Calculated properties

ZrTaRu(110) slab [I4mm, #107], 11.3 Å film by r²SCAN => E_surf 2.33 J/m²
Cs8SeCl5Br2 [P2/m], far pair by r²SCAN => calculated largest spacing between adjacent energy levels near the Fermi level 3.045 eV, calculated E_gap (HOMO-LUMO) 0.736 eV
Mg4MnSTe4(100) slab [I-4, #82], 14.7 Å film by PBEsol+DMFT => maximum long-time d-shell magnetic moment in the paramagnetic phase 4.789 Bohr magnetons, maximum short-time (τ = 0) d-shell moment 4.811 Bohr magnetons
WAlO4 [C2/m, #12], Hf substitutional on Al, 1 in 6 by r2SCAN+rVV10 (remark: doubtful: the cell's symmetry or starting geometry may have kept it from a lower structure) => cell spin magnetic moment 1 Bohr magnetons, maximum atom-resolved spin moment 0.518 Bohr magnetons
Cs4Cu2SbBi [Amm2], Mg substituting for Cu, 1 in 8 by GGA-PBEsol (remark: doubtful) => ΔE_sub 0.05 eV
Ru3Rh3Co [R3m], (11-20) surface, 4.0 Å film by GGA-PBEsol => E_surf 2.94 J/m²
CaVO2 [C2/m, #12], Ti substitutional on vanadium, 1 in 8 by BLYP (remark: doubtful: the moment doesn't fit the electron count, so bands are partly filled on this k-mesh) => cell spin magnetic moment 1.125 Bohr magnetons, maximum atom-resolved spin moment 2.357 Bohr magnetons
cobalt dioxide, Ru substitutional on Co in a sheet, 1 in 12 by GGA-PBEsol (remark: doubtful) => work function φ 7.40 eV